## a-SiO₂ surface at a coverage of 4.1 OH/nm², cell's unreacted O-H bonds (4, held in place) around the step O-H* + SiMe3Cl → O-SiMe2Cl* + CH4, cell covering 1.5 square nanometres
PBEsol Born charges results
remark: not checked against measurements; one small patch, and a learned potential made the glass; rough, from few k-points
total IR intensity of their stretching modes before the reaction step (electric field normal to the surface): 34 km/mol

## (0001) face of 4H-SiC with each surface silicon capped by a single hydrogen atom, cell's unreacted Si-H bonds (7, held in place) around the step Si-H* + HfCl4 → Si-HfCl3* + HCl, cell covering 1.0 square nanometres
PBEsol Born charges results
remark: not checked against measurements; the product may have lower forms; rough, from few k-points
summed IR stretch intensity (after the step, E ⊥ surface): 52 km/mol

## fully H-covered Si(111) surface (one terminal H per first-layer Si), cell's unreacted Si-H bonds (4, held in place) around the step Si-H* + Hf(NEtMe)4 → Si-Hf(NEtMe)3* + HNEtMe, cell covering 1.2 square nanometres
PBEsol Born charges results
remark: not checked against measurements; rough, from few k-points
total IR intensity of their stretching modes before the reaction step (electric field normal to the surface): 46 km/mol

## β-Si3N4(0001) with 6.0 NH2 and 6.0 NH per nm², cell's unreacted N-H bonds (11, held in place) around the step N-MoF5* + NH3 → N-MoF4(NH2)* + HF (earlier: MoF6 binds at N-H and loses F as HF; one surface proton had also moved), 1.5 nm² cell
PBEsol Born charges results
remark: not checked against measurements; rough, from few k-points
total IR intensity of their stretching modes before the reaction step (electric field normal to the surface): 124 km/mol